Calculated properties

compound  space group  theory  E_f [eV atom⁻¹]
V3Cu  Cmmm, no. 65  RPA@r2SCAN  0.03
PbHg4Se2Te3  I-4m2, no. 119  DFT (LDA)  -0.11
Cd3In2GaSb3S3  Cm, no. 8  DFT-HSE06  -0.44
Sr4As2ClBr  P2/m, no. 10  PET-MAD-S 1.6 (machine-learned potential)  -1.94